Computed values

GaInSSe (P3m1, No. 156), biaxial ε∥ = +0.75%, (0001) plane; HSE06+D3(BJ); calculated VBM–CBM gap 1.25 eV
BaPt3B2 (P6/mmm); hybrid DFT (HSE06); calculated VBM–CBM gap 0.00 eV
AgRu2W (Cmcm, No. 63), cell parameters taken from WRu2Ir; hybrid DFT (HSE06); calculated VBM–CBM gap 0.00 eV
Na2TiCrS4 (P2/m), on the lattice of Na2TiCrSe4; hybrid DFT (HSE06); calculated VBM–CBM gap 1.25 eV